hybrid DFT (HSE06) run on Nb2VW3 (P4/mmm) finished: volume per atom = 15.9 Å3/atom
BEEF-vdW run on tetragonal Sr4 Zn1 (I4/mmm) finished: volume per atom = 45.2 Å3/atom
SevenNet-l3i5 (machine-learned potential) run on Ta8Nb3 (C2/m), -2% biaxial strain in the (001) plane finished: volume per atom = 18.2 Å3/atom
HSE06+D3 run on C2H3P (Cmc21) finished: volume per atom = 14.4 Å3/atom